Computed values

PBEsol, quasi-harmonic to first order gives Na3NdBi2 (P-3m1) an αL (directional mean, 300 K, PBEsol) of 27.1 ×10⁻⁶ K⁻¹ and a PBEsol Grüneisen parameter γ at 300 K of 1.80. PBEsol, quasi-harmonic to first order predicts that LuIr2BeB (I4mm) has an αL (directional mean, 300 K, PBEsol) of 7.6 ×10⁻⁶ K⁻¹, a mean linear CTE (300–1000 K, PBEsol) of 8.2 ×10⁻⁶ K⁻¹, a PBEsol Grüneisen parameter γ at 300 K of 1.36 and a thermal pressure coefficient αK_T at 300 K (PBEsol) of 3.51 MPa/K. PBEsol, quasi-harmonic to first order gives LuScNi2B8 (Amm2) an αL (directional mean, 300 K, PBEsol) of 7.5 ×10⁻⁶ K⁻¹, a mean linear CTE (300–1000 K, PBEsol) of 9.5 ×10⁻⁶ K⁻¹, a PBEsol Grüneisen parameter γ at 300 K of 1.51 and a thermal pressure coefficient αK_T at 300 K (PBEsol) of 4.70 MPa/K. PBEsol, quasi-harmonic to first order gives Ho2TcIn (Fm-3m) an αL (directional mean, 300 K, PBEsol) of 9.6 ×10⁻⁶ K⁻¹, a mean linear CTE (300–1000 K, PBEsol) of 9.9 ×10⁻⁶ K⁻¹, a PBEsol Grüneisen parameter γ at 300 K of 1.45 and a thermal pressure coefficient αK_T at 300 K (PBEsol) of 2.74 MPa/K.